Crystal & Symmetry & Case & Method & E_surf [J/m^2] \\
\hline
YRu2SiC & Cmcm, no. 63 & (112) facet & r2SCAN & 1.78 \\
Sr3P14 & P2_1/c, no. 14 & (011) facet & r2SCAN & 0.33 \\
Nb2Si & I4/mcm, no. 140 & (112) facet & r2SCAN & 2.44 \\
β-calcium chromite & - & (101) facet & r2SCAN & 1.97 \\
SnSeS & P3m1, no. 156 & (0001) facet & r²SCAN+rVV10 & 0.15 \\
MnO(SeO4) & C2/c & (100) surface & r2SCAN & 0.55 \\
SrMgMn(PO4)2 & P-1 & (01-1) surface & r²SCAN+U & 0.53 \\
Bi6O8S & R-3 & (01-12) surface & r2SCAN & 0.29 \\